formula	space group	case	theory	remark	volume [Å³/atom]
ZnCd₂S₂Se	P3m1, no. 156	-	GGA-PBEsol	-	23.8
HfMnRhGe	F-43m	-	GGA-PBEsol	-	14.2
In₂Y₄O	P2₁/m, no. 11	-	GGA-PBEsol	-	25.4
Li3ZnSc8Ni4	I4/mmm	-	PET-OMat-S (machine-learned potential)	-	18.2
LiCrSe2	R-3m	-	PET-OMat-S (machine-learned potential)	-	18.6
Ni3GeS4	Pc	-	GGA-PBEsol	-	15.9
Ag₂SrGeS₄	Pmn2₁, no. 31	under biaxial strain of +1.5% in the (100) plane	r²SCAN	-	24.4
Pb₄MgSSe₄	I4/m, no. 87	-	GGA-PBEsol	-	26.3
C₈H₂₆Al₂N₄	P1̄, no. 2	under biaxial strain of -1% in the (001) plane	rVV10	-	8.1
Ga₂Co₂₁B₆	Fm3̄m, no. 225	external pressure of 2 GPa	MACE-MPA-0 (machine-learned potential)	-	9.8
PdCo₄Sc₅	P4/mmm, no. 123	-	GGA-PBEsol	-	15.0
InCr₂Hf	P4/mmm, no. 123	-	PET-OMat-S (machine-learned potential)	not the ground state	16.9